Simulation summary

[LaF4(OH)(H2O)]²⁻(aq), geometry: octahedral, multiplicity: 1 by B3LYP-D4/C-PCM with 12 explicit outer waters => average lanthanum–fluorine bond length 2.396 angstrom, mean bond length ⟨La–OH⟩ 2.496 angstrom, ⟨r(La–OH2)⟩ 2.695 angstrom, count of donated hydrogen bonds to outer-sphere water 3, number of solute–outer water hydrogen bonds with the solute as acceptor 8
[LaF5(H2O)]²⁻(aq), geometry: octahedral, multiplicity: 1 by B3LYP-D4/C-PCM with 12 explicit outer waters => average lanthanum–fluorine bond length 2.397 angstrom, ⟨r(La–OH2)⟩ 2.741 angstrom, count of donated hydrogen bonds to outer-sphere water 2, number of solute–outer water hydrogen bonds with the solute as acceptor 9